Simulation summary

Formula  Symmetry  System  Theory  Remark  Work function [eV]
V3Mo2  #166  (11-20)-oriented surface, 4.2 Å film  DFT-PBEsol  -  4.63
Co5Pd3  P3m1  (11-20) surface, 6.5 Å film  HISS  doubtful: the run may have ended in a false, metastable or unconverged electronic or spin state  4.28
TiRh2  -  (010) film, about 8 Å thick, with Co for the outermost Rh  DFT-r2SCAN  doubtful  4.21
Sn2Te2Se  -  nanosheet  MS1  -  4.85
Pd5Au2Sb  #139  (100)-oriented surface, 6.1 Å film  DFT-r2SCAN  -  4.90
PtAg5  P-62m  (10-10) surface, 12.8 Å film  BEEF-vdW  -  4.52
Sc5SnTe5  #12  (100)-oriented surface, 6.1 Å film  HSE12s  -  3.99
BiSb3Te6  #44  (100)-oriented surface, 4.3 Å film  DFT-PBEsol  -  4.09
ScZr7  #71  (100)-oriented surface, 7.8 Å film  DFT-PBEsol  -  3.29
La2Cu2Ga  #71  (100)-oriented surface, 4.3 Å film  r²SCAN+SOC  -  2.84
Zr2TiPdTe8  #6  nanosheet, 1 layer  r²SCAN+rVV10  -  4.81
EuPdP  #194  (11-20)-oriented surface, 8.2 Å film  DFT-HSE06  doubtful: the cells may be in different spin or electronic states, so their differences needn't come from the stated change  4.01
Ti4Ni2P3  #38  (010)-oriented surface, 21.4 Å film  r²SCAN+rVV10  doubtful: the smearing may have much effect on the result  3.73
Zr2AgIn  #123  (110)-oriented surface, 8.8 Å film  DFT-PBEsol  -  3.91
L12 Ni3Sn  Pm-3m  (111) surface, 4.2 Å film  DFT-r2SCAN  -  4.69
Ag2PdSn  P-6m2  (11-20) surface, 9.0 Å film  DFT (LDA)  -  4.55